Computed values

Formula  Case  Method  Remark  Result
a-InGaZnO4 obtained at a quenching rate of 3 K ps⁻¹  O atom (bonded to 2 Ga and 1 Zn; 3.96 Å from the defect) at an O vacancy holding one H (charge -1; as H on metal; the missing O was bonded to 2 In and 1 Ga; nearest metals Ga at 1.5 Å, In at 1.8 Å, In at 2.3 Å, Zn at 3.1 Å and Zn at 3.2 Å)  DFT-r2SCAN  not checked against measurements; a learned potential made the glass; it may ionize in a larger cell; metals trap two of the electrons, and in HSE06 such forms are almost never as stable as charge +1; without the cell's charged background, about 0.2 eV higher per unit of positive charge; with the core hole its sign may differ  initial-state chemical shift of the O 1s binding energy from its mean in the defect-free film 0.28 eV; initial-state oxygen 1s core-electron binding energy minus that of the same atom without the defect 0.05 eV
trigonal yttrium oxyfluoride  Ti(Y)  r²SCAN with HSE06 band edges  less sure for a partly filled d or f shell; the host's gap may be too narrow; this method missed its lab check  (+/0) thermodynamic transition level above the valence band edge 4.26 eV; (+/0) thermodynamic transition level below the conduction band edge 2.38 eV; (0/-) thermodynamic transition level above the valence band edge 5.05 eV; (0/-) thermodynamic transition level below the conduction band edge 1.59 eV
H atom loss from gaseous SnHF2 to form SnF2  -  ωB97M-V//ωB97X-D3(BJ)  not checked against measurements  BDE at 0 K 0.81 eV
wurtzite AlN with Fe on 4.17% of the cation sites  stress-free, one quasi-random Al46Fe2N48 cell  r²SCAN+rVV10  -  piezoelectrically stiffened longitudinal sound velocity along the c axis 10.96 km s⁻¹